Computed values

r2SCAN meta-GGA run on BaAlH₅ (Pna2₁, #33), evaluated at temperature T = 300 K finished: cubic force at classical thermal amplitudes (% of harmonic) = 20, percent of heat-carrying phonon scattering due to four-phonon processes = 12, wave-like tunneling share of κ_L in percent = 12
r2SCAN meta-GGA run on NaNbSeS (P6₃mc, #186), evaluated at temperature T = 300 K finished: cubic force at classical thermal amplitudes (% of harmonic) = 15, percent of heat-carrying phonon scattering due to four-phonon processes = 6, wave-like tunneling share of κ_L in percent = 1
r2SCAN+U run on MnGa2O4 (Fd-3m), at 300 K finished: cubic force at classical thermal amplitudes (% of harmonic) = 15, percent of heat-carrying phonon scattering due to four-phonon processes = 4, wave-like tunneling share of κ_L in percent = 4
r2SCAN meta-GGA run on Cu₂CdGeTe₂S₂ (C2, #5), evaluated at temperature T = 300 K finished: cubic force at classical thermal amplitudes (% of harmonic) = 22, percent of heat-carrying phonon scattering due to four-phonon processes = 14, wave-like tunneling share of κ_L in percent = 2
r2SCAN meta-GGA run on SrMgSbF (P4/nmm, #129), evaluated at temperature T = 300 K finished: cubic force at classical thermal amplitudes (% of harmonic) = 20, percent of heat-carrying phonon scattering due to four-phonon processes = 9, wave-like tunneling share of κ_L in percent = 4
r2SCAN meta-GGA run on GaSnO(BO3) (Pnma), at 300 K finished: cubic force at classical thermal amplitudes (% of harmonic) = 13, percent of heat-carrying phonon scattering due to four-phonon processes = 5, wave-like tunneling share of κ_L in percent = 5
r2SCAN meta-GGA run on YSiF7 (P21), at 600 K finished: cubic force at classical thermal amplitudes (% of harmonic) = 20, percent of heat-carrying phonon scattering due to four-phonon processes = 34, wave-like tunneling share of κ_L in percent = 39
r2SCAN+rVV10 run on InSiTe₃ (P3̄1m, #162), evaluated at temperature T = 300 K finished: cubic force at classical thermal amplitudes (% of harmonic) = 18, percent of heat-carrying phonon scattering due to four-phonon processes = 7, wave-like tunneling share of κ_L in percent = 5
r2SCAN meta-GGA run on Mg₄CdS₅ (P3m1, #156), evaluated at temperature T = 300 K finished: cubic force at classical thermal amplitudes (% of harmonic) = 21, percent of heat-carrying phonon scattering due to four-phonon processes = 14
r2SCAN+U run on YCr(BO₃)₂ (R3̄, #148), evaluated at temperature T = 600 K finished: cubic force at classical thermal amplitudes (% of harmonic) = 18, percent of heat-carrying phonon scattering due to four-phonon processes = 8, wave-like tunneling share of κ_L in percent = 8
r2SCAN+rVV10 run on trigonal Se, evaluated at temperature T = 600 K finished: cubic force at classical thermal amplitudes (% of harmonic) = 28, percent of heat-carrying phonon scattering due to four-phonon processes = 17, wave-like tunneling share of κ_L in percent = 7
r2SCAN meta-GGA run on Sr3CaMn2O5S2 (I-4m2), at 600 K finished: cubic force at classical thermal amplitudes (% of harmonic) = 23, percent of heat-carrying phonon scattering due to four-phonon processes = 17, wave-like tunneling share of κ_L in percent = 22
r2SCAN+rVV10 run on Rb₂CoFeS₄ (Fddd, #70), evaluated at temperature T = 300 K (remark: These force constants put the top of the spectrum at 394 cm⁻¹, where frozen waves give 440, so the fit is doubtful) finished: cubic force at classical thermal amplitudes (% of harmonic) = 24, percent of heat-carrying phonon scattering due to four-phonon processes = 11, wave-like tunneling share of κ_L in percent = 12
r2SCAN meta-GGA run on antiperovskite Ca3SnO (Pm-3m), at 600 K finished: cubic force at classical thermal amplitudes (% of harmonic) = 19, percent of heat-carrying phonon scattering due to four-phonon processes = 17, wave-like tunneling share of κ_L in percent = 9
r2SCAN meta-GGA run on Ba₂Nb₅O₉ (P4/mmm, #123), evaluated at temperature T = 300 K finished: cubic force at classical thermal amplitudes (% of harmonic) = 14, percent of heat-carrying phonon scattering due to four-phonon processes = 6, wave-like tunneling share of κ_L in percent = 3
r2SCAN meta-GGA run on Sr₂GeO₄ (Pna2₁, #33), evaluated at temperature T = 300 K finished: cubic force at classical thermal amplitudes (% of harmonic) = 17, percent of heat-carrying phonon scattering due to four-phonon processes = 12, wave-like tunneling share of κ_L in percent = 41
r2SCAN+U run on La₃FeO₆ (Cmc2₁, #36), evaluated at temperature T = 600 K finished: cubic force at classical thermal amplitudes (% of harmonic) = 24, percent of heat-carrying phonon scattering due to four-phonon processes = 12, wave-like tunneling share of κ_L in percent = 30
r2SCAN+U run on Bi2NiO6 (Pnnm), at 300 K finished: cubic force at classical thermal amplitudes (% of harmonic) = 16, percent of heat-carrying phonon scattering due to four-phonon processes = 4, wave-like tunneling share of κ_L in percent = 1
r2SCAN meta-GGA run on Ho₂Cu(SO₄)₂(TeO₃)₂ (P1̄, #2), evaluated at temperature T = 600 K finished: cubic force at classical thermal amplitudes (% of harmonic) = 19, percent of heat-carrying phonon scattering due to four-phonon processes = 24, wave-like tunneling share of κ_L in percent = 33
r2SCAN meta-GGA run on Ba₃Y₂F₁₂ (P4/mbm, #127), evaluated at temperature T = 300 K finished: cubic force at classical thermal amplitudes (% of harmonic) = 19, percent of heat-carrying phonon scattering due to four-phonon processes = 11, wave-like tunneling share of κ_L in percent = 41
r2SCAN meta-GGA run on LaGeS₃ (P2₁/c, #14), evaluated at temperature T = 600 K finished: cubic force at classical thermal amplitudes (% of harmonic) = 25, percent of heat-carrying phonon scattering due to four-phonon processes = 10, wave-like tunneling share of κ_L in percent = 27
r2SCAN meta-GGA run on Ba₃TiSn₂O₉ (P3̄m1, #164), evaluated at temperature T = 600 K finished: cubic force at classical thermal amplitudes (% of harmonic) = 21, percent of heat-carrying phonon scattering due to four-phonon processes = 11, wave-like tunneling share of κ_L in percent = 21
r2SCAN+U run on BiFeO₄ (I4₁md, #109), evaluated at temperature T = 300 K finished: cubic force at classical thermal amplitudes (% of harmonic) = 15, percent of heat-carrying phonon scattering due to four-phonon processes = 4, wave-like tunneling share of κ_L in percent = 4
r2SCAN meta-GGA run on NaBa₃SbO₆ (R3̄c, #167), evaluated at temperature T = 600 K finished: cubic force at classical thermal amplitudes (% of harmonic) = 24, percent of heat-carrying phonon scattering due to four-phonon processes = 10, wave-like tunneling share of κ_L in percent = 17